Task: estimate the HSE06 result for a Co dopant on a Sc site (CoSc) (site 2 of 2) in Sc2S3 (space group Fddd) (1-in-16 replacement).
Answer: ΔE_sub 5.64 eV

Task: estimate the PBEsol result for In substituting for Ga in Fe6GaSi (space group P4/mmm) (1 in 4).
Answer: ΔE_sub 1.54 eV

Task: estimate the PBEsol result for an Ag dopant on an Ir site (AgIr) in BaIrNiCu (space group R3m) (1-in-8 replacement).
Answer: ΔE_sub 0.17 eV

Q: What does MACE-MPA-0 (machine-learned potential) give for a Pd dopant on a Ni site (PdNi) (site 3 of 3) in LaY2Ni9 (space group C2/m) (1-in-27 replacement)?
A: The ΔE_sub is -0.44 eV.